First-principles data

the (101) La3Ta2N6 surface (space group I4/mmm, #139) (slab thickness = 7.9 Å) was studied in HISS, where its theoretical bandgap equals 0.31 eV.

Within vdW-DF2, CsRhSe2 (space group P-3m1, #164) is found to have a volume per atom of 28.8 Å³/atom.